## KN₃ (R3̄m)
r²SCAN results
average electron effective mass: 1.05 mₑ